Fe4PtPd2Ni3 (P4mm); PBEsol+DMFT; largest lasting moment of a d shell in the paramagnet: 2.595 μB; largest instantaneous moment of a d shell: 2.813 μB
Pd4 Pt2 Ti1 Zr1 (P4/mmm); rev-vdW-DF2; volume: 15.5 Å³/atom
S7 Ta2 Te1 W2 (P3m1); r2SCAN+D3(BJ); volume: 19.3 Å³/atom
Au3 Cu1 La4 (Pmm2); PET-OMat-S (machine-learned potential); volume: 27.3 Å³/atom
Ba2 Ir1 O6 (Fm-3m); hybrid DFT (HSE06); volume: 15.2 Å³/atom
Nb3 Pd2 Ti3 (R32); MS0; reflectance at 589 nm: 70.23 %; refractive index at 589 nm: 2.840; extinction coefficient at 589 nm: 4.839; refractive index at 193 nm: 1.158; extinction coefficient at 193 nm: 2.533
Hf2 S4 Se2 Sn1 (P3m1), +1.5% (0001) biaxial strain; r2SCAN+rVV10; volume: 24.1 Å³/atom
sodium hydrosulfide (P2<sub>1</sub>/m); DFT (PBEsol); calculated band gap: 3.12 eV
Ag1 Co1 Sn6 (R-3); DFT (r2SCAN); volume: 24.3 Å³/atom
Al3 As1 N2 (I-4m2), +1.5% (001) biaxial strain; TM; density of states within about 0.2 eV of the Fermi level: 0.045 states/eV per atom; energy relative to the unstrained cell: 1.496 meV/atom; mean in-plane stress, positive in tension: 1.463 GPa
Cu1 F4 Ge1 (C2/c), under 6 GPa; DFT (r2SCAN); largest spin moment on one atom: 0.758 μB
Cu5 Ta1 (C2/m); hybrid DFT (HSE06); volume: 13.0 Å³/atom
Ba2 Ir1 Ni1 O6 (Fm-3m); LDA+U; magnetic moment: 0.41 μB/atom
Cd1 H6 Pb2 (I4/mmm); DFT (PBEsol); formation energy: 0.39 eV/atom
Mg1 O3 V1 (Cmcm); DFT (PBEsol); largest spin moment on one atom: 0.689 μB
Hf1 O4 V1 (C2/m); DFT (r2SCAN); lattice constant a: 12.67 Å; lattice constant b: 3.856 Å; lattice constant c: 6.638 Å; density: 6.294 g/cm³; mean distance to the nearest neighbour: 1.885 Å; β of the conventional cell: 107.3 °
Br1 Fe1 Te1 (R3m); rVV10 (remark: not the ground state); volume: 24.6 Å³/atom
Cd2 N3 Ta1 (C2/m); DFT (r2SCAN); density: 9.853 g/cm³; mean distance to the nearest neighbour: 2.180 Å; lattice constant a: 5.630 Å; lattice constant b: 9.791 Å; lattice constant c: 5.802 Å; β of the conventional cell: 109.3 °
C<sub>9</sub>H<sub>5</sub>N (P-1), under 4 GPa; rVV10 (remark: doubtful); electron effective mass: 2.92 m_e
Ag1 F6 Ru1 (P-31c), under 5 GPa; DFT (r2SCAN); largest spin moment on one atom: 1.726 μB
weberite-type Gd<sub>3</sub>NbO<sub>7</sub> (C222<sub>1</sub>), under 15 GPa; DFT (PBEsol); volume: 12.4 Å³/atom
Ta4WMo3 (Fmmm); r2SCAN-L; density of states within about 0.4 eV of the Fermi level: 0.811 states/eV per atom
CH<sub>3</sub>N<sub>3</sub>O<sub>2</sub>Se (P-1); r2SCAN+D3(BJ); lowest optical phonon at the zone centre (negative if imaginary): 50.18 cm⁻¹
O1 Y3 (P6<sub>3</sub>22); optPBE-vdW; density of states within about 0.2 eV of the Fermi level: 1.278 states/eV per atom